Computed values

| crystal | system | theory | remark | core-level Ru 3d5/2 binding-energy shift (relative to the substrate's own line) [eV] |
|---|---|---|---|---|
| clean RuAl(110) | surface Ru atom (bonded to 6 Al and 4 Ru, and to C of the adsorbate; 0.1 Å above the adsorbate-free surface's top heavy atom; one of 2 alike) beside reacted Cr(CO)6 (split into C5CrO5 (on Al and Ru) and CO (on Al and Ru)), adsorption density 1.00 nm⁻² | RPBE ΔSCF on r2SCAN+rVV10 geometries | its lab check passed, but had no case like this; other products may be lower | 0.03 |